Computed values

With r2SCAN, we obtain for NiRu2Ga3 (Cmmm) a principal component of the electric field gradient at the nickel site of -0.81 ×10²¹ V/m², an EFG asymmetry parameter η at the Ni site of 0.54, an absolute value of the nuclear quadrupole coupling constant of nickel of 3.16 MHz, a highest nuclear quadrupole resonance frequency of nickel of 1.66 MHz, a principal component of the electric field gradient at the ruthenium site of 0.15 ×10²¹ V/m² and an EFG asymmetry parameter η at the Ru site of 0.94.